Benchmark for body-centered cubic V

### Shear modulus
| source | value | notes |
|---|---|---|
| revPBE+D3 | 42.4 GPa | calculated |
| optB88-vdW | 20.1 GPa | calculated |
| revTPSS | 35.2 GPa | calculated |
| DFT-PBE | 35.5 GPa | calculated |
| rVV10 | 38.7 GPa | calculated |
| r2SCAN+rVV10 | 31 GPa | calculated |
| OFR2 | 31.4 GPa | calculated |
| DFT-PBEsol | 35.32 GPa | calculated |
| PBE+D3 | 38.5 GPa | calculated |
| PET-MAD-S 1.6 (machine-learned potential) | 24.8 GPa | calculated |
| LAK | 61 GPa | calculated |
| DFT (LDA) | 26.45 GPa | calculated |
| DFT (r2SCAN) | 30 GPa | calculated |
| HSE06+D3 | 27.8 GPa | calculated |
| expt. | 46.9 GPa | 293 K |
| expt. | 46.7 GPa | A2 |

### Poisson's ratio
| source | value | notes |
|---|---|---|
| DFT (LDA) | 0.439 | calculated |
| rVV10 | 0.402 | calculated |
| MACE-MPA-0 (machine-learned potential) | 0.447 | calculated |
| revPBE | 0.404 | calculated |
| DFT-PBEsol | 0.416 | calculated |
| optB88-vdW | 0.448 | calculated |
| BEEF-vdW | 0.414 | calculated |
| DFT-PBE | 0.401 | calculated |
| HSE06+D3 | 0.435 | calculated |
| PET-OMat-S (machine-learned potential) | 0.465 | calculated |
| PBE+D3 | 0.409 | calculated |
| DFT (r2SCAN) | 0.428 | calculated |
| MS2 | 0.434 | calculated |
| MEAM (force field) | 0.352 | calculated |
| expt. | 0.363 | bcc |
| expt. | 0.35 | bcc, commercial purity |
| expt. | 0.37 | bcc |